Calculated properties

According to optB88-vdW, tetragonal RhLaGe3 (I4mm, #107) (-3% (110) biaxial strain) has a density of states within about 0.2 eV of the Fermi energy of 0.352 states/eV per atom, a strain energy of 18.89 meV atom⁻¹ and an avg. in-plane stress (+ = tension) of -4.900 GPa.
At the r²SCAN level, C15 Pd2Ca (Fd-3m, #227) shows a density of states within about 0.2 eV of the Fermi energy of 0.505 states/eV per atom, a Hill shear modulus of 40.19 GPa, a polycrystalline Young's modulus (Hill) of 106.9 GPa, a C11 of 144.2 GPa, a C12 of 84.85 GPa and a C44 of 49.26 GPa.
According to DFT-LDA, CsSnClBr2 (P4/mmm) has an average volume per atom of 35.4 Å3/atom.
According to GGA-PBEsol, orthorhombic Mo2WTa2 (Fmmm, #69) (-0.8% uniaxial deformation along [001]) has an a of 3.191 angstrom, a lattice parameter b of 4.573 angstrom, a length of lattice vector c of 22.19 angstrom, a density of 15.14 g/cm3, a mean NN distance of 2.712 angstrom and a d_min(Mo–first shell) of 2.656 angstrom.
According to GGA-PBE, tetragonal RuHfPb2O6 (P4/mmm, #123) has a density of states within about 0.2 eV of the Fermi energy of 0.302 states/eV per atom and a maximum site-projected spin moment of 1.058 μ_B.
According to r²SCAN, breithauptite (nickel monoantimonide) (+1% uniaxial deformation along [0001]) has a wavenumber of the lowest-lying optical phonon at the Brillouin zone centre (negative if imaginary) of 133.0 1/cm.
According to PBE+D3(BJ), AlPTe4 (I222) has a computed bandgap of 0.00 eV.
At the BLYP level, monoclinic MoWP3As (Cm, #8) shows a density of states within about 0.2 eV of the Fermi energy of 0.200 states/eV per atom.
At the revPBE level, hexagonal AuLuGe (P63mc, #186) (remark: doubtful) shows a density of states within about 0.2 eV of the Fermi energy of 0.148 states/eV per atom.
Experiment gives unstrained Li2WO4 (R-3) a static permittivity of 5.5 (ceramic, microwave frequency, sintered at 640 C). According to GGA-PBEsol, cubic dilithium tungstate (Fd-3m, #227) (+1.2% (001) biaxial strain) has a static ε_r of 10.7.
At the r²SCAN level, trigonal W3Ti2HfN6 (P3m1, #156) (+1% (0001) biaxial strain) shows an a of 2.919 angstrom, a length of lattice vector c of 16.87 angstrom, a density of 12.14 g/cm3, a mean NN distance of 2.183 angstrom, a d_min(W–first shell) of 2.202 angstrom and a maximum distance from W to its first-shell neighbors of 2.217 angstrom.
According to MACE-MPA-0 (machine-learned potential), orthorhombic Ge2ZrTiO6 (Pmm2, #25) (remark: doubtful: it relaxed to a cell whose proportions differ from the given one's by over 8%; without LO-TO splitting) has a top zone-centre optical mode of 815 1/cm.